compound & symmetry & system & observed & functional & remark & result \\
\hline
HfRh2As2 & P-3m1 & - & - & r²SCAN & - & electronic density of states near the Fermi level (within about 0.4 eV) 0.498 states/eV per atom \\
CoNiW$_2$ & I4/mmm, no. 139 & - & - & GGA-PBEsol & - & bulk modulus 287 GPa \\
Br$_6$CdCs$_2$Mn & P-6m2, no. 187 & 2 + 2 superlattice & - & LDA+SOC & not the ground state & highest spin moment of any atom 4.336 Bohr magnetons; maximum absolute site-resolved orbital moment m$_{orb}$ 0.015 Bohr magnetons \\
Lu$_2$NbO$_8$Ta & C2, no. 5 & 1 + 1 superlattice & - & HSE & - & crystal density 8.757 g/cc; mean NN distance 1.945 Å; unit cell dimension a 6.939 Å; lattice parameter b 10.86 Å; unit-cell parameter c 5.028 Å; lattice angle β of the conventional cell 131.2 degrees \\
BiCo$_2$In$_2$Ni$_2$Sb & Pm, no. 6 & 2 + 2 superlattice & - & GGA-PBEsol & - & electronic density of states near the Fermi level (within about 0.4 eV) 0.747 states/eV per atom \\
Br$_4$LiTl & C2/m, no. 12 & - & - & vdW-DF3-opt1 & - & E$_{form}$ -1.11 eV atom⁻¹ \\
2H-silicon carbide & P6$_3$mc, no. 186 & - & SiC (β (3C), F-43m): bulk modulus 211 GPa (298 K, from elastic constants) & r²SCAN & - & bulk modulus 228 GPa \\
ErPS$_4$ & I4$_1$/amd, no. 141 & - & - & PBEsol+U & - & magnetic moment 0.50 μB/atom \\